Computed values

Task: estimate the PBEsol0 result for an Y atom occupying a Ti lattice site in geikielite (TiMgO₃) (site fraction 1/8).
Answer: calculated maximum gap around the Fermi energy 4.773 eV, calculated gap between the highest occupied and lowest unoccupied levels 0.000 eV, total spin magnetic moment of the cell 1 μB and maximum spin magnetic moment on a single atom 0.146 μB
Measurements on undoped TiMgO3 (geikielite, R-3) find a band gap of 3.7 eV.

Q: What does PBEsol+SOC give for a neutral Gd vacancy in tetragonal GdCsTe₄ (space group P4/nbm, tetragonal) (simulation box of 24 atoms) (remark: doubtful)?
A: The total spin magnetic moment of the cell is 20.75 μB, the maximum spin magnetic moment on a single atom is 6.737 μB and the max. abs. orbital moment on a single atom is 0.060 μB.

Q: What does PET-OMAD-S (machine-learned potential) give for trigonal Ag₃MgCa₂(101̄0) (space group P3̄m1, trigonal) (4.3 Å thick film)?
A: The specific surface energy is 0.7 J/m^2.

Q: What does DFT (PBEsol) give for rhombohedral Y₃C₂(112̄0) (space group R3̄m, rhombohedral) (9.0 Å thick film)?
A: The WF is 2.7 eV.